DFT results

* WSe6ICl6 [P-1], neutral Cl-on-Se antisite (site 3 of 3), 28-atom cell, from the pure elements: PET-OMat-S (machine-learned potential) (remark: doubtful: it includes the strain energy of another functional's geometry) formation energy -0.07 eV
* CaGaIn6 [No. 123], neutral Ga-site vacancy, 32-atom supercell, referenced to the pure elements: PET-OMat-S (machine-learned potential) formation energy 0.25 eV
* Ge7Si4Sn [No. 6], neutral Ge-site vacancy (site 2 of 7), 24-atom supercell, referenced to the pure elements: DFT-r2SCAN (remark: doubtful: a label or description may not fit the structure that was computed) formation energy 2.50 eV
* Pd9Sb2Ta [No. 123], neutral Sb-site vacancy, 24-atom supercell, referenced to the pure elements: DFT-r2SCAN formation energy 1.51 eV
* Al4NbRuTi2 [No. 47], neutral Ti-on-Al antisite (next to 4 Al, 4 Nb and 4 Ti), 32-atom supercell, referenced to the pure elements: MACE-MPA-0 (machine-learned potential) formation energy 0.84 eV
* AsBi2Hf4P [No. 164], neutral native Hf interstitial, 32-atom supercell, referenced to the pure elements: MACE-MPA-0 (machine-learned potential) formation energy 3.58 eV
* Ba8PPd3 [No. 166], neutral P-on-Pd antisite, 24-atom supercell, referenced to the pure elements: r2SCAN+SOC (remark: doubtful: it includes the strain energy of another functional's geometry) formation energy -1.72 eV
* ordered AlP0.25As0.75 [No. 121], neutral Al-on-P antisite, 64-atom supercell, referenced to the pure elements: DFT (LDA) (remark: doubtful: it includes the strain energy of another functional's geometry) formation energy 4.22 eV
* HgLi2Se4Si [No. 121], neutral Se-site vacancy, 32-atom supercell, referenced to the pure elements: DFT-HSE06 (remark: doubtful: it includes the strain energy of another functional's geometry) formation energy 2.63 eV
* Ba2SrPd9 [C2/m], neutral Ba vacancy, 36-atom cell, from the pure elements: DFT-HSE06 (remark: doubtful: it includes the strain energy of another functional's geometry) formation energy 3.09 eV
* As2S4Sr [No. 1], neutral Cu interstitial defect, 35-atom supercell, referenced to the pure elements: DFT-HSE06 (remark: doubtful: it includes the strain energy of another functional's geometry) formation energy 0.39 eV
* dimanganese trioxide [No. 206], neutral H interstitial defect, 40-atom supercell, O-rich conditions: r2SCAN+rVV10 formation energy 1.88 eV
* HfPtTe4 [No. 164], neutral Pt-site vacancy, 24-atom supercell, referenced to the pure elements: rev-vdW-DF2 (remark: doubtful: it includes the strain energy of another functional's geometry) formation energy 2.54 eV
* Hf2Se10TiZr2 [No. 156], neutral Zr-on-Hf antisite (site 1 of 2), 45-atom supercell, referenced to the pure elements: r2SCAN+D3(BJ)-ATM formation energy -0.07 eV
* lithium indium diphosphate [No. 4], neutral native Li interstitial, 44-atom supercell, referenced to the pure elements: MACE-MPA-0 (machine-learned potential) formation energy -2.48 eV
* AlInPSb [No. 11], neutral In-on-Al antisite, 32-atom supercell, referenced to the pure elements: DFT-PBEsol formation energy 0.75 eV